Calculated properties

Compound & System & Functional & Remark & log₁₀(D / cm² s⁻¹) in charge state +1 at 100 °C & log₁₀(D / cm² s⁻¹) in charge state +1 at 200 °C & log₁₀(D / cm² s⁻¹) in charge state +1 at 300 °C & log₁₀(D / cm² s⁻¹) in charge state +1 at 400 °C \\
\hline
interstitial H in amorphous InGaZnO4 & 168-atom sample no. 7 & HSE06 (relaxed in HSE06) + transition-state theory with r2SCAN prefactors & a learned potential made the glass; the activation energy is too high, to judge by measurements & -15.6 & -12.7 & -10.8 & -9.4 \\